First-principles data

bare (0001) β-Si3N4, surface N atom (bonded to 2 Si, and to C of the adsorbate; 0.3 Å below the adsorbate-free surface's top heavy atom) beside reacted CHF3 (split into CHF (on N) and 2 × F (on Si)), coverage 0.67 × 10¹⁴ cm⁻²
functional: r²SCAN+rVV10
remark: the surface is metastable, as it has a lower form; other products may be lower
length of the shortest nitrogen–silicon bond: 1.90 angstrom
largest bond length d(N–Si): 2.00 angstrom
surface–adsorbate N–C bond length: 1.27 angstrom